{"formula": "O9Sc4Sr3", "sg": "R3", "xc": "MACE-MPA-0 (machine-learned potential)", "remark": "without LO-TO splitting", "highest-frequency Γ mode without LO–TO splitting [1/cm]": 693}
{"formula": "PdPtScZn", "sg": "F-43m", "xc": "GGA-PBEsol", "remark": "without LO-TO splitting", "highest-frequency Γ mode without LO–TO splitting [1/cm]": 245}
{"formula": "BGa3Sb4", "sg": "P-4m2", "xc": "PET-MAD-S 1.6+D3(BJ) (machine-learned potential)", "remark": "without LO-TO splitting", "highest-frequency Γ mode without LO–TO splitting [1/cm]": 506}
{"formula": "LaNiO3", "sg": "Imma", "xc": "GGA-PBEsol", "remark": "without LO-TO splitting", "highest-frequency Γ mode without LO–TO splitting [1/cm]": 606}
{"formula": "Al3Rh4Ti", "sg": "P4/mmm", "xc": "HSE06 hybrid DFT", "remark": "without LO-TO splitting", "highest-frequency Γ mode without LO–TO splitting [1/cm]": 385}
{"formula": "ordered Hg0.4Zn0.6S0.6Te0.4", "sg": "R3m", "xc": "PET-OMAD-S (machine-learned potential)", "remark": "without LO-TO splitting", "highest-frequency Γ mode without LO–TO splitting [1/cm]": 319}
{"formula": "Hf2PbC", "sg": "P63/mmc", "xc": "PET-MAD-S 1.6 (machine-learned potential)", "remark": "without LO-TO splitting", "highest-frequency Γ mode without LO–TO splitting [1/cm]": 572}
{"formula": "AcCsSeTe", "sg": "R3m", "case": "uniaxially strained by -2.4% along [0001]", "xc": "HSE06 hybrid DFT", "remark": "without LO-TO splitting", "highest-frequency Γ mode without LO–TO splitting [1/cm]": 129}
{"formula": "Ni2Ti", "sg": "Cmcm", "xc": "GGA-PBEsol", "remark": "without LO-TO splitting", "highest-frequency Γ mode without LO–TO splitting [1/cm]": 287}
{"formula": "Rh5Zn", "sg": "P4/mmm", "case": "+0.8% biaxial strain in the (001) plane", "xc": "r2SCAN meta-GGA", "remark": "without LO-TO splitting", "highest-frequency Γ mode without LO–TO splitting [1/cm]": 236}
{"formula": "AgNa2RbSSe", "sg": "Imm2", "xc": "MACE-MPA-0 (machine-learned potential)", "remark": "without LO-TO splitting", "highest-frequency Γ mode without LO–TO splitting [1/cm]": 246}
{"formula": "Rb2ZnGeTe4", "sg": "I-42m", "xc": "DFT-LDA", "remark": "without LO-TO splitting", "highest-frequency Γ mode without LO–TO splitting [1/cm]": 228}
{"formula": "CdO6SeTi", "sg": "P312", "xc": "GGA-PBEsol", "remark": "without LO-TO splitting", "highest-frequency Γ mode without LO–TO splitting [1/cm]": 681}
{"formula": "B4NbZr", "sg": "Immm", "xc": "GGA-PBEsol", "remark": "without LO-TO splitting", "highest-frequency Γ mode without LO–TO splitting [1/cm]": 805}
{"formula": "ordered AlAs0.2Sb0.8", "sg": "R3m", "xc": "r2SCAN meta-GGA", "remark": "without LO-TO splitting", "highest-frequency Γ mode without LO–TO splitting [1/cm]": 359}
{"formula": "ordered In0.4Ga0.4Al0.2As", "sg": "I-4m2", "case": "(001)-plane biaxial strain: +1.6%, cell clamped out of plane", "xc": "PET-OMat-S (machine-learned potential)", "remark": "without LO-TO splitting", "highest-frequency Γ mode without LO–TO splitting [1/cm]": 335}
{"formula": "ordered BeCd0.5Hg0.5Se2", "sg": "I-4", "xc": "GGA-PBEsol", "remark": "without LO-TO splitting", "highest-frequency Γ mode without LO–TO splitting [1/cm]": 500}
{"formula": "Sn2PbGeSe8", "sg": "P2/m", "case": "+4.5% shear strain between [100] and [010]", "xc": "rVV10", "remark": "without LO-TO splitting", "highest-frequency Γ mode without LO–TO splitting [1/cm]": 182}
{"formula": "ordered Sr1.75Ca0.25As", "sg": "R3m", "xc": "GGA-PBEsol", "remark": "without LO-TO splitting", "highest-frequency Γ mode without LO–TO splitting [1/cm]": 181}
{"formula": "Sb4Sc7Zr", "sg": "I-42m", "xc": "r2SCAN meta-GGA", "remark": "without LO-TO splitting", "highest-frequency Γ mode without LO–TO splitting [1/cm]": 280}
{"formula": "Al7In", "sg": "Fm-3m", "xc": "r2SCAN meta-GGA", "remark": "without LO-TO splitting", "highest-frequency Γ mode without LO–TO splitting [1/cm]": 304}
{"formula": "ordered Sn0.25Ge0.75Se0.5Te0.5", "sg": "Cm", "xc": "PET-OMat-S (machine-learned potential)", "remark": "without LO-TO splitting", "highest-frequency Γ mode without LO–TO splitting [1/cm]": 179}
{"formula": "AlGa2Ni2", "sg": "P-3m1", "case": "biaxially strained by -0.5% in the (0001) plane", "xc": "HSE06 hybrid DFT", "remark": "without LO-TO splitting", "highest-frequency Γ mode without LO–TO splitting [1/cm]": 360}
{"formula": "AlGaIn4P6", "sg": "P3m1", "xc": "PET-OMAD-S+D3(BJ) (machine-learned potential)", "remark": "without LO-TO splitting", "highest-frequency Γ mode without LO–TO splitting [1/cm]": 439}